With PET-MAD-S 1.6 (machine-learned potential), we obtain for the (10-10) surface of Ga6AsP2Sb3 (space group P31m) (6.2 Å film) a surface formation energy of 0.5 J/m².
Calculations on a (100)-oriented Au3CuSn4 surface (space group C2/m) (film 10.8 angstroms in thickness) with LDA (remark: doubtful: it includes the strain energy of another functional's geometry) yield a surface formation energy of 1.3 J/m².